Simulation summary

a-Si3N4 with 4.3 NH2 sites and 4.3 NH sites per nm² of surface, B atom (bonded to 3 F, and to N of the surface) of intact adsorbed BF3, coverage = 0.86/nm2 | r²SCAN+rVV10 (remark: one small patch, and a learned potential made the glass; the surface is metastable, as it has a lower form) | shortest B–F bond length: 1.38 Å | largest bond length d(B–F): 1.39 Å | interatomic distance of the B-N bond (adsorbate to substrate): 1.63 Å | height along the surface normal, measured from the adsorbate-free slab's topmost heavy atom: 0.0 Å
a single Mo adatom on Mo(110) with Pt in a quarter of its top layer | transition-state theory on PBEsol with r²SCAN+rVV10's prefactor (remark: not checked against measurements; the added element's arrangement is assumed; the prefactor is assumed, and may be tenfold off) | exchange frequency per pathway with a surface atom at 25 °C: 4.4e-07 s⁻¹ | exchange frequency per pathway with a surface atom at 100 °C: 0.0026 s⁻¹ | exchange frequency per pathway with a surface atom at 250 °C: 51 s⁻¹ | exchange frequency per pathway with a surface atom at 400 °C: 12000 s⁻¹
amorphous Ga-Zn oxide (Ga:Zn = 1:1), O atom (neighbours Ga at 1.86 Å (which has 5 O), Zn at 1.93 Å (4 O), Zn at 1.95 Å (5 O); 3.22 Å from the defect) at an O vacancy (charge +2; the missing O was bonded to 1 Ga and 3 Zn; nearest metals Ga at 2.5 Å, Zn at 2.6 Å, Zn at 2.7 Å, Zn at 2.8 Å and Ga at 3.6 Å) | LAK on r²SCAN geometries (remark: such values missed their lab check; a learned potential made the glass; includes a lasting rearrangement of the glass) | ¹⁷O C_Q: -2.73 MHz | quadrupolar asymmetry parameter η_Q: 0.34
amorphous InGaZnO4 of low density (5.53 g/cm³), Ga atom (bonded to 4 O; 3.82 Å from the defect) at an O vacancy (charge 0; the missing O was bonded to 1 In and 2 Ga; nearest metals Ga at 1.6 Å, In at 1.7 Å, Ga at 2.5 Å, Zn at 3.0 Å and Ga at 3.5 Å) | DFT-r2SCAN (remark: not checked against measurements; a learned potential made the glass; with the core hole its sign may differ) | initial-state Ga 1s binding energy relative to the average for gallium in the defect-free film: 0.21 eV | defect-induced initial-state shift in the Ga 1s binding energy of the same atom: -0.05 eV
an adlayer of CO on N/Ti-terminated TiN(100), 1.07 nm² cell | rev-vdW-DF2 (remark: the surface itself rearranges; a forced packing, past saturation) | Φ(θ = 14.9 nm⁻²): 5.78 eV | mean Bader charge per adsorbate at 14.9 per nm²: -0.19 e
Ru thermal ALD process RuCp2/O2 on Ru(10-15), doses: 10 Pa for 2 s then 100 Pa for 10 s, with 5 s purges | a mean-field microkinetic model on rev-vdW-DF2 (worse than guessing on published processes) (remark: this model missed its lab check; every site acts as a step edge in the model; the precursor already loosens a ligand as it lands; the model has no sink for the precursor's carbon, so any that stays limits growth; no sign that the precursor is stable; saturation is unsure, as dense layers rebuild the surface; rests on which adsorbates are assumed to crowd each other; the precursor may go on decomposing, so the real window may end far lower; the film may be impure) | maximum deposition temperature within the ALD window, scanned from 50 to 400 °C: 400 °C
single Nb atom on freestanding pristine monolayer 1T-TiS2 | r²SCAN+rVV10 (remark: not checked against measurements; a lower state that displaces an atom of the sheet isn't counted) | cross-layer diffusion barrier from the global-minimum site: 1.75 eV
slab of N-terminated rocksalt TaN(111) (7 atomic layers) sandwiched between two C11b WSi2(110) electrodes, layers named in order from the bottom, domain matching 3:7:3 in surface cells, strain within 3.4%, close-packed rows offset in azimuth by 19° then 19° relative to the preceding layer | DFT-r2SCAN (remark: this method missed its lab check; an idealized interface; a layer is distorted or partly rebuilt; a lower structure may exist) | work of adhesion (between the lower WSi2 and the TaN): 2.56 J/m² | work of adhesion between TaN and upper WSi2: 1.25 J/m^2
single Al adatom at an A-type step on Al(111) with Mn in every other edge site | r²SCAN+rVV10 (remark: this method missed its lab check on barriers; the search for paths was incomplete; the added element's arrangement is assumed) | energy barrier for an adatom at the upper step edge to descend by exchange with a step-edge atom: 0.034 eV
CaZn2Al2 [#139] | DFT-HSE06 (remark: not checked against measurements) | ballistic conductance per unit area across the (001) plane: 0.575 ×10¹⁵ S/m² | ballistic conductance per unit area across the (100) plane: 0.637 ×10¹⁵ S/m² | ballistic conductance per unit area across the (110) plane: 0.639 ×10¹⁵ S/m² | ballistic conductance per unit area across the (101) plane: 0.663 ×10¹⁵ S/m² | ballistic conductance per unit area across the (111) plane: 0.647 ×10¹⁵ S/m² | average Sharvin conductance per unit area over all plane orientations: 0.643 ×10¹⁵ S/m²
gas-phase dissociative electron attachment e⁻ + EtOH → CH3CHOH + H⁻, parent molecule: ethanol | ωB97M-V//ωB97X-D3(BJ) (remark: not checked against measurements) | E_th (thermochemical, 0 K): 3.21 eV
aqueous-phase scission of the tungsten–oxygen bond in WO2(OH)-OWO2OH (a molecular model for WO3) by the OH⁻ ion, no further explicit waters, etchant at 1 mol/L, hydrolysis | LC-ωPBE-D3(BJ)/SMD//B3LYP-D4 (remark: this method missed its lab check; includes the metal's uptake of water; the metal may hold too few waters; with so few waters the separated reactants lie too high, so the etchant seems too reactive; forms with a further bridge, which can be much lower, were left out) | ΔG of the reactant complex vs. separated reactants (25 °C): -138.5 kJ/mol | Gibbs free energy of activation for W–O bond cleavage at 25 °C relative to the separated reactants: -119.9 kJ/mol | Gibbs free energy of the product complex relative to the separated reactants at 25 °C: -122.5 kJ/mol
monoclinic HfO2 [P21/c], Ta on Hf's site, charge 0, spin 1/2, about C1 symmetry, nucleus: Hf with 7 O at 2.04 to 2.26 Å, 3.29 Å from the atom with the most spin | PBEsol on HSE06 geometries | Voronoi atomic spin population ρ: 0.003 electrons
Hf [#194], 1/3[-1-123](11-22) slip | LDA on r²SCAN geometries (remark: not checked against measurements) | unstable stacking fault energy γ_usf with relaxation only normal to the slip plane: 1225 mJ/m²
diamond cubic Si [Fd-3m], interstitial Tc, charge -1, spin 1, about Td symmetry, nucleus: Si with 4 Si at 2.36 Å, 6.08 Å from the atom with the most spin, mean of 24 alike | r²SCAN on HSE06 geometries (remark: sensitive to the k-mesh) | Voronoi atomic spin population ρ: 0.005 electrons
N on O's site in amorphous In-Ga-Zn oxide (In:Ga:Zn = 10:1:1), at an O site originally bonded to In at 2.09 Å, In at 2.15 Å, In at 2.18 Å | HSE06 (relaxed in HSE06) (remark: a learned potential made the glass; not checked against measurements, and a related check on crystals missed; one site in one model) | effective correlation energy U: 0.33 eV